When interstitial Fe in 4H-SiC (space group P63mc) (net spin 3 μB at charge +1 and 2 μB at charge 0, in a metastable form at charge 0) is calculated with r2SCAN meta-GGA (remark: from an extrapolated curve; such barriers missed their lab check, and real ones can be far lower), the classical barrier for hole capture at charge state 0 (configuration-coordinate diagram) is 0.43 eV. We ran HSE06 hybrid DFT on the point defect Cr<sub>Zr</sub> in m-zirconium oxide (overall spin moment 1 μB when the defect charge is +1, 2 μB when it is 0) (remark: from an extrapolated curve; such barriers missed their lab check, and real ones can be far lower) and found that its height of the crossing point above the initial-state minimum in the configuration coordinate diagram, electron capture at q = +1 is 2.34 eV. We ran HISS on Cd on Si's site in β-Si3N4 (space group P63/m) (net spin 2 μB at charge 0 and 1 μB at charge -1) (remark: the spin is unsure; from an extrapolated curve; such barriers missed their lab check, and real ones can be far lower) and found that its classical barrier for hole capture at charge state -1 (configuration-coordinate diagram) is 0.05 eV. When the Va<sub>O</sub>-Va<sub>O</sub> associate in β-gallia (at O sites with 3 Ga neighbors (average 1.87 Å) and 3 Ga neighbors (average 1.87 Å), spin moment 1 μB in the +1 charge state and 0 μB in the 0 charge state, with the +1 charge state in a metastable structure) is calculated with HISS (remark: one charge is never the lowest (negative U); such barriers missed their lab check, and real ones can be far lower), the height of the crossing point above the initial-state minimum in the configuration coordinate diagram, electron capture at q = +1 is 0.24 eV and the Marcus electron-capture barrier, q = +1 is 0.27 eV. When the point defect Y<sub>Hf</sub> in orthorhombic hafnium dioxide (space group #29) (overall spin moment 2 μB when the defect charge is +1, 1 μB when it is 0) is calculated with HSE06 hybrid DFT (remark: the same atoms are lower as another defect; the carrier changes its orbital on the way; from an extrapolated curve; such barriers missed their lab check, and real ones can be far lower), the classical barrier for hole capture at charge state 0 (configuration-coordinate diagram) is 0.09 eV and the Marcus barrier for hole capture in charge state 0 is 0.11 eV. When the Va<sub>Ge</sub>-Sb<sub>Ge</sub> associate in germanium (overall spin moment 2 μB when the defect charge is -1, 1 μB when it is -2) is calculated with HISS (remark: the spin is unsure; from an extrapolated curve; such barriers missed their lab check, and real ones can be far lower), the height of the crossing point above the initial-state minimum in the configuration coordinate diagram, electron capture at q = -1 is 0.27 eV and the classical barrier for hole capture at charge state -2 (configuration-coordinate diagram) is 0.52 eV. When the H<sub>i</sub>-Mg<sub>Si</sub> associate in alpha-quartz silicon dioxide (space group #154) (net magnetization 0 μB (q = +1), 1 μB (q = 0), metastable geometry for q = +1) is calculated with r2SCAN meta-GGA (remark: it has rearranged away from the named sites; one vibration describes it poorly; such barriers missed their lab check, and real ones can be far lower), the classical barrier for hole capture at charge state 0 (configuration-coordinate diagram) is 1.67 eV. We ran DD-r2SCAN on the point defect Va<sub>O</sub> in monoclinic ordered Hf<sub>0.5</sub>Zr<sub>0.5</sub>O<sub>2</sub> (space group #7) (on the O sublattice with 2 Hf and 1 Zr neighbours, average bond length 2.11 Å, total magnetization 0 μB for q = +2 and 1 μB for q = +1) (remark: from an extrapolated curve; such barriers missed their lab check, and real ones can be far lower) and found that its height of the crossing point above the initial-state minimum in the configuration coordinate diagram, electron capture at q = +2 is 0.28 eV. When Rh on Al's site in alpha-Al2O3 (space group R-3c) (net spin 0 μB at charge 0 and 1 μB at charge -1) is calculated with DD-r2SCAN (remark: from an extrapolated curve; such barriers missed their lab check, and real ones can be far lower), the height of the crossing point above the initial-state minimum in the configuration coordinate diagram, electron capture at q = 0 is 0.94 eV. When the Va<sub>Si</sub>-C<sub>Si</sub> associate in elemental silicon (overall spin moment 0 μB when the defect charge is 0, 1 μB when it is -1) is calculated with r2SCAN meta-GGA (remark: the spin is unsure; may be a broken-symmetry spin state; from an extrapolated curve; such barriers missed their lab check, and real ones can be far lower), the classical barrier for hole capture at charge state -1 (configuration-coordinate diagram) is 0.45 eV. When interstitial Ir in zinc-blende GaAs (space group F-43m) (net spin 1 μB at charge +2 and 2 μB at charge +1) is calculated with HSE06 hybrid DFT (remark: the spin is unsure; such barriers missed their lab check, and real ones can be far lower), the height of the crossing point above the initial-state minimum in the configuration coordinate diagram, electron capture at q = +2 is 2.49 eV and the Marcus barrier for hole capture in charge state +1 is 0.01 eV. When the point defect W<sub>Si</sub> in zinc-blende Si<sub>0.5</sub>Ge<sub>0.5</sub> (atomically ordered alloy, net magnetization 2 μB/cell (q = 0), 1 μB/cell (q = -1)) is calculated with DD-r2SCAN (remark: the same atoms are lower as another defect; the spin is unsure; such barriers missed their lab check, and real ones can be far lower), the height of the crossing point above the initial-state minimum in the configuration coordinate diagram, electron capture at q = 0 is 0.00 eV and the Marcus electron-capture barrier, q = 0 is 0.00 eV. We ran DD-r2SCAN on the point defect Ta<sub>Ga</sub> in gallium(III) nitride (overall spin moment 0 μB when the defect charge is +2, 1 μB when it is +1) (remark: such barriers missed their lab check, and real ones can be far lower) and found that its height of the crossing point above the initial-state minimum in the configuration coordinate diagram, electron capture at q = +2 is 0.01 eV, its Marcus electron-capture barrier, q = +2 is 0.01 eV, its classical barrier for hole capture at charge state +1 (configuration-coordinate diagram) is 2.27 eV and its Marcus barrier for hole capture in charge state +1 is 2.29 eV. When Ni on Zn's site in zinc-blende ZnSe (space group F-43m) (net spin 2 μB at charge 0 and 1 μB at charge -1) is calculated with HSE06 hybrid DFT (remark: such barriers missed their lab check, and real ones can be far lower), the height of the crossing point above the initial-state minimum in the configuration coordinate diagram, electron capture at q = 0 is 0.22 eV and the Marcus electron-capture barrier, q = 0 is 0.20 eV. When a vacancy of O in HfSiO4 (space group I41/amd) (net spin 0 μB at charge 0 and 1 μB at charge -1) is calculated with HISS (remark: one charge is never the lowest (negative U); the carrier changes its orbital on the way; from an extrapolated curve; such barriers missed their lab check, and real ones can be far lower), the height of the crossing point above the initial-state minimum in the configuration coordinate diagram, electron capture at q = 0 is 0.04 eV. We ran r2SCAN meta-GGA on Zr on La's site in hexagonal La2O3 (space group P-3m1) (net spin 0 μB at charge +1 and 1 μB at charge 0, in a metastable form at charge +1) (remark: from an extrapolated curve; such barriers missed their lab check, and real ones can be far lower) and found that its height of the crossing point above the initial-state minimum in the configuration coordinate diagram, electron capture at q = +1 is 0.10 eV and its Marcus electron-capture barrier, q = +1 is 0.12 eV. When Ge on N's site in wurtzite AlN (space group P63mc) (net spin 2 μB at charge +1 and 1 μB at charge 0) is calculated with r2SCAN meta-GGA (remark: from an extrapolated curve; such barriers missed their lab check, and real ones can be far lower), the height of the crossing point above the initial-state minimum in the configuration coordinate diagram, electron capture at q = +1 is 1.96 eV and the classical barrier for hole capture at charge state 0 (configuration-coordinate diagram) is 0.53 eV.